DFT results

Task: estimate the transition-state theory on ωB97M-V//r2SCAN+rVV10 result for the reaction Cl* + Hf(MeCp)2Me(OMe) → Me* + Hf(MeCp)2Cl(OMe) (Hf(MeCp)2Me(OMe) = methoxo(methyl)bis(methylcyclopentadienyl)hafnium) on chlorinated monoclinic HfO2(-111), with 2.3 terminal Cl and 6.9 bridging Cl per nm² (1.31 nm² cell, gas at 10 Pa) (remark: not checked against measurements; includes the strain of a crowded layer).
Answer: Arrhenius activation energy for product desorption into the gas phase at 250 °C 0.69 eV and log10 of the desorption rate constant of the gaseous product in s⁻¹ at 250 °C 11.3

Task: estimate the transition-state theory on optB88-vdW//r2SCAN+rVV10 result for the reaction [C4H10O3P]* + Ru(tmm)(CO)3 → [C4H10O3P]Ru(tmm)(CO)2* + CO (Ru(tmm)(CO)3 = tricarbonyl(trimethylenemethane)ruthenium) at a full inhibitor layer of butylphosphonic acid (bound by BuPO3H2 + OH* → PC4H10O3* + H2O; 3.4 per nm²), less one molecule per cell, on model native oxide of Mo: a-MoO$_{3}$, 4.1 OH nm⁻² (1.46 nm² cell, gas at 10 Pa) (remark: not checked against measurements; its electronic state is in doubt; may be too low, as electrons probably enter the slab's coarsely sampled conduction band; one patch of a glass that a learned potential made; the reference layer relaxed to a lower form; with estimated vibrations).
Answer: Arrhenius activation energy for product desorption into the gas phase at 250 °C 0.21 eV and log10 of the desorption rate constant of the gaseous product in s⁻¹ at 250 °C 12.2

Task: estimate the transition-state theory on HSE06-D3(BJ)//r2SCAN+rVV10 result for the reaction C4H7O2* + H2O → nPrCOOH + OH* at a full inhibitor layer of butanoic acid (bound by nPrCOOH + OH* → C4H7O2* + H2O; 3.4 per nm²) on amorphous SiO$_{2}$ with 4.1 OH/nm² (1.45 nm² cell, gas at 10 Pa) (remark: r2SCAN+rVV10 missed its lab check on layers' densities and losses; one patch of a glass that a learned potential made; the slab has a lower form).
Answer: Arrhenius activation energy for product desorption into the gas phase at 250 °C 1.03 eV and log10 of the desorption rate constant of the gaseous product in s⁻¹ at 250 °C 9.1

Q: What does transition-state theory on optB88-vdW//r2SCAN+rVV10 give for the reaction Ru(tmm)(CO)3 → Ru(tmm)(CO)2* + CO (Ru(tmm)(CO)3 = tricarbonyl(trimethylenemethane)ruthenium) at a full inhibitor layer of pinacolborane (bound by HBpin + H* → BC6H12O2* + H2; 1.7 per nm²), less one molecule per cell, on NH$_{2}$/NH-terminated amorphous Si$_{3}$N$_{4}$ (4.3 NH$_{2}$/nm², 4.3 NH/nm²) (1.16 nm² cell, gas at 10 Pa) (remark: not checked against measurements; its edge-sharing tetrahedra may be unusually reactive; one patch of a glass that a learned potential made; the slab has a lower form; with estimated vibrations)?
A: The Arrhenius activation energy for product desorption into the gas phase at 250 °C is 0.33 eV and the log10 of the desorption rate constant of the gaseous product in s⁻¹ at 250 °C is 11.0.

Q: What does transition-state theory on r2SCAN+rVV10 give for the reaction Ru(dmbd)(CO)3 → Ru(dmbd)(CO)2* + CO (Ru(dmbd)(CO)3 = tricarbonyl(2,3-dimethylbutadiene)ruthenium) on a-Al$_{2}$O$_{3}$ with 7.2 F/nm² (1.11 nm² cell, gas at 10 Pa) (remark: not checked against measurements; one patch of a glass that a learned potential made; the slab has a lower form)?
A: The Arrhenius activation energy for product desorption into the gas phase at 250 °C is 0.11 eV, the log₁₀ of the Arrhenius prefactor for desorption of the gaseous reaction product, in s⁻¹, at 250 °C is 13.9 and the log10 of the desorption rate constant of the gaseous product in s⁻¹ at 250 °C is 12.9.